Calculated properties

* reaction CHCHC* → CHC* + CH* on Si-terminated IrSi(011) (axes b < a < c): r²SCAN+rVV10//rev-vdW-DF2 (remark: not checked against measurements) energy of reaction with all species adsorbed separately 0.96 eV
* gas-phase silylation Cu(acac)2 + Si2H6 → Cu(SiH3)(acac) + SiH3OC(CH3)(CHC(CH3)(O)), acac: acetylacetonate: ωB97X-D3(BJ) entropy change of the reaction at 298 K and 1 bar 41.8 J/(mol K), zero-point energy correction to the reaction enthalpy 2.7 kJ mol⁻¹
* a Ga vacancy with added 2 H near the interface of amorphous SiO2 on amorphous InGaZnO4 (model 2), 2.4 Å into the amorphous InGaZnO4 from interface 1: HSE06 (remark: one site in one model; includes a wider rearrangement of the stack; the defect moves or rebonds away from this site; not checked against measurements) energy released on binding 2 free H atoms at constant charge +1 8.02 eV, energy required to remove 2 H as free atoms, with EF at the mid-gap of amorphous InGaZnO4 8.02 eV
* amorphous HfO2 with 6.7 OH groups/nm², Cl atom (bonded to Ta, and to Hf of the surface) of intact adsorbed TaCl5, coverage 0.84 per nm²: HSE06 ΔSCF on r²SCAN+rVV10 geometries (remark: its lab check passed, but had no case like this; one small patch, and a learned potential made the glass; a bond of the surface opens) Cl 2p3/2 core-electron binding energy (CEBE) from the adsorbate-free substrate's vacuum level on a scale anchored to one measured line 203.38 eV
* amorphous InGaZnO4 of low density (4.75 g/cm³), O atom (bonded to 1 In, 1 Ga and 1 Zn; 3.88 Å from the defect) at an O vacancy (charge +2; the missing O was bonded to 2 In and 1 Ga; nearest metals In at 2.2 Å, Ga at 2.3 Å, Zn at 2.8 Å and In at 3.3 Å): HSE06 on r²SCAN geometries (remark: such values missed their lab check; a learned potential made the glass; includes a lasting rearrangement of the glass) NQCC C_Q for ¹⁷O 4.70 MHz
* α-cristobalite SiO2(101) bearing 4.9 single silanols per nm², after substitution of 1.2 OH per nm² by Cl, 1.63 nm² cell: r²SCAN+rVV10 (remark: from a provisional projection) avg. ICOHP (Si–O back bonds, intact), before modification, surface Si binding 1 added Cl -8.98 eV, mean ICOHP per intact Si–O back bond in the modified surface, surface Si carrying 1 added Cl -8.89 eV
* Nb [Im-3m], Si on Nb's site: r²SCAN (remark: the same calculation in PBEsol missed its lab check) trace of the relaxation volume tensor -5.9 Å³, slope of the defect formation energy versus biaxial strain in the (110) plane (tensile positive) 30 meV/%, strain derivative of the defect formation energy under uniaxial tension along [100] 19 meV/%
* the reaction MoHCp(CO)3(g) + 3/4 chd(g) → Mo(s) + 3/4 C6H6(g) + CpH(g) + 3/8 CH2CHCCH(g) + 3/2 CO2(g), chd: 1,3-cyclohexadiene: optB88-vdW//rev-vdW-DF2 (remark: this method missed its lab check, putting depositions too far uphill) electronic energy of reaction 0.11 eV, Gibbs free energy change at 200 °C for gaseous reactants and products each at 1 bar -1.03 eV, Gibbs free energy change at 300 °C for gaseous reactants and products each at 1 bar -1.27 eV, Gibbs free energy change at 400 °C for gaseous reactants and products each at 1 bar -1.51 eV